Calculated properties

compound; symmetry; case; theory; remark; result
tetragonal ordered Zn₀.₅Cd₀.₅Te; P4̄m2; at 4.5 GPa; GLLB-SC; -; computed minimum direct energy gap 1.869 eV
orthorhombic WSi₃O₈; Pmm2; -; MACE-MPA-0 (machine-learned potential); without LO-TO splitting; ω_max(Γ) 915 1/cm
SnGeSb4Te8; Cm; -2.4% biaxial strain in the (001) plane; PET-OMat-S+D3(BJ) (machine-learned potential); -; "E(ε) − E(0) 8.317 meV per atom; average in-plane normal stress (+ tensile, − compressive) -1.812 GPa"
tetragonal LiBe₂Ge₂; P4/nmm; -; r²SCAN; doubtful; density of states within about 0.2 eV of the Fermi energy 0.203 states/eV per atom